Calculations on monoclinic ZrO2, space group P21/c (lattice-matched to the polar phase's (111) plane under -1% biaxial strain, in its own preferred orientation by energy) with GGA-PBEsol (remark: not checked against measurements; the monoclinic phase is strongly distorted) yield a shortest edge length of the pseudo-cubic unit cell of 5.070 Å, an intermediate edge length of the pseudocubic cell of 5.174 Å and a pseudocubic long-axis length of 5.376 Å.
With transition-state theory on optB88-vdW//r²SCAN+rVV10, we obtain for the reaction Ru(EtCp)2 → C14H17Ru* + H* (by C-H scission; Ru(EtCp)2 = bis(ethylcyclopentadienyl)ruthenium) at a full inhibitor layer of 3-hexyne (bound by hexyne → C6H9* + ½ H2; 3.4 per nm²) on pristine W(110) (10 Pa gas pressure, 1.48 nm² cell) (remark: not checked against measurements; an unconfirmed saddle; with estimated vibrations) an Arrhenius E_a of the reaction from the adsorbed state at 250 °C of 1.87 eV, a decadic logarithm of the rate coefficient in s⁻¹ for reaction out of the adsorbed state at 250 °C of -5.4, a decadic logarithm of the reverse reaction rate constant, k in s⁻¹, at 250 °C of 8.0 and a log10 of the reactive sticking probability at 250 °C of -15.5.
With DD-RSH-CAM, we obtain for interstitial Cl in zinc-blende InAs [F-43m] a shortest Cl–As bond length, q = +1 of 2.46 Å.
With RPBE ΔSCF on r²SCAN+rVV10 geometries, we obtain for an F atom (bonded to C; one of 6 alike) of intact adsorbed hexafluoroacetylacetone (enol) on TiN(100) (clean surface) (adsorbed at a surface density of 0.86 × 10¹⁴ per cm²) (remark: not checked against measurements; at best metastable, as a reacted form is lower) a core-level F 1s binding-energy shift (relative to F bonded to C in gaseous Hhfac, 1.34 Å from its heavy neighbour, after adding the adsorbate-free surface's work function) of -3.71 eV.
Calculations on an O atom (bonded to 1 In, 1 Ga and 2 Zn at 1.93 to 2.17 Å) in amorphous In-Ga-Zn oxide (In:Ga:Zn = 5:1:3) (defect-free, quenched sample 4) with r²SCAN (remark: such values missed their lab check; a learned potential made the glass) yield a NQCC C_Q for ¹⁷O of 2.09 MHz and an EFG asymmetry parameter η of 0.73.
Calculations on the reaction cod* → cyclo[CCH2CH2CHCHCH2CH2CH]* + H* on Ir(211) (cod: 1,5-cyclooctadiene) with optB88-vdW//rev-vdW-DF2 (remark: not checked against measurements) yield a ΔE_rxn (species adsorbed separately) of -0.26 eV.
With rev-vdW-DF2, we obtain for the elementary step cyclo[C(CH2)CHCHCHCH]* + O* -> cyclo[C(CH2)CCHCHCH]* + OH* on the Pt(111) surface a stretched C-H bond length in the TS geometry (bond breaking) of 1.50 Å, a H-O bond length in the transition state (forming bond) of 1.16 Å, an absolute value of the transition-state imaginary frequency, frozen slab of 1005 cm-1, a q_Bader(ads) at the TS of -0.49 e and a ZPE difference between transition state and initial state of -0.15 eV.
Calculations on an O atom (bonded to 2 Ga and 1 Zn; 3.78 Å from the defect) at interstitial H (charge -1; as a hydroxyl; nearest metals Ga at 2.5 Å, In at 2.6 Å, In at 2.9 Å, Ga at 2.9 Å and In at 3.0 Å) in low-density amorphous InGaZnO4 (5.24 g/cm³) with HSE06 on r²SCAN geometries (remark: such values missed their lab check; a learned potential made the glass; metals trap two of the electrons, and in HSE06 such forms are almost never as stable as charge +1; includes a lasting rearrangement of the glass) yield a NQCC C_Q for ¹⁷O of 5.56 MHz.
With scalar-relativistic Hartree-Fock, we obtain for an isolated pair of neutral La and Ir atoms (lowest electronic state found, spin-unrestricted) (remark: unlike r2SCAN's) a 2M_S at R = 0.6 Å of 2 and a 2M_S at R = 0.9 Å of 2.
Calculations on Cu4 cluster adsorbed on the bare theta-TaN(0001) surface with Ta termination (no reaction with the surface) with r²SCAN+rVV10 (remark: this method missed its lab check; the slab's magnetism may be an artefact) yield an energy of the heaped or upright form less the flat-lying form of 1.45 eV.
With harmonic transition-state theory on rev-vdW-DF2, we obtain for the reaction SiCl2SiCl3* → SiCl3* + SiCl2* on Sc/Si-terminated ScSi(010) (axes c < a < b) (remark: this method missed its lab check on barriers; the program warned about an electronic state; only an estimate, as no saddle converged; further bonds break past the saddle) a log10 of the site-normalized backward rate constant in s⁻¹ at unit coverages, 300 °C of -0.1.
With a collision-limit estimate on ωB97M-V//PBE0-D3(BJ), we obtain for the gas-phase reaction ZnMe(CH2SiMe3) → ZnMe + CH2SiMe3 (remark: not checked against measurements) an upper-limit estimate of log10(k_∞ / s⁻¹) at T = 200 °C of -15.6, an upper-limit estimate of log10(k_∞ / s⁻¹) at T = 300 °C of -9.5 and an upper-limit estimate of log10(k_∞ / s⁻¹) at T = 400 °C of -5.3.